According to r2SCAN meta-GGA, Vac_Pt^0 (4-fold site) in Ga4AuPt3Ba2 (space group P-4m2) (30-atom host supercell) has a mean outward shift of the defect site's first shell of neighbours of 0.124 Å and a largest shift of a host atom of 0.204 Å.

At the SevenNet-l3i5 (machine-learned potential) level, Ga2Sn4BiAs (space group I-4) shows a bulk modulus of 31 GPa.